Simulation summary

Crystal  System  Functional  Remark  Result
a Ge vacancy near the interface of SiO2 on Si0.5Ge0.5(001) strained to Si  9.0 Å into the Si0.5Ge0.5 from interface 2, at a site bonded to 2 Ge + 2 Si  TASK  one site in one model; one charge is only metastable; the defect moves or rebonds away from this site; the same calculation in HSE06 missed its lab check  (-3/-4) charge transition level above the VBM of Si₀.₅Ge₀.₅ 1.29 eV
Si vacancy near the interface of pseudomorphic Si₀.₅Ge₀.₅ on Si(001)  2.1 Å into the Si0.5Ge0.5 from interface 1, at a site bonded to 1 Ge + 3 Si  HSE06  one site in one model; this method missed its lab check  (0/-1) charge transition level above the VBM of Si₀.₅Ge₀.₅ 0.35 eV; distance below the Si₀.₅Ge₀.₅ CBM of the Fermi level at which charge states 0 and -1 have equal formation energy 0.38 eV; energy of the 0/-1 charge transition level above the valence-band maximum of silicon 0.86 eV; trap depth below the Si conduction band, 0/-1 transition 0.26 eV; (-1/-2) charge transition level above the VBM of Si₀.₅Ge₀.₅ 0.66 eV; distance below the Si₀.₅Ge₀.₅ CBM of the Fermi level at which charge states -1 and -2 have equal formation energy 0.07 eV